Mg₂SSe (112̄0) [P3m1, no. 156], film thickness 8.3 Å | PBE | surface formation energy: 0.5 J m-2
VSnS₄ [P2/m, no. 10], 2D sheet, 1L nanosheet | PET-OMat-S (machine-learned potential) (remark: doubtful: it includes the strain energy of another functional's geometry) | heat of formation: -0.5 eV atom⁻¹
In3Al3P2Sb4 [P3m1], Si substituting for P (next to 4 Al), 25% Si | PBE | a-axis lattice constant: 4.375 Å | c lattice constant: 21.76 Å | average of the 4 shortest interatomic distances from the doping site: 2.552 Å | ΔV_atom/V_atom: 0.620 %
Nb₂CN (112̄0) [P6̄m2, no. 187], film thickness 7.4 Å | optB88-vdW | density of states within about 0.2 eV of the Fermi energy: 0.717 states/eV per atom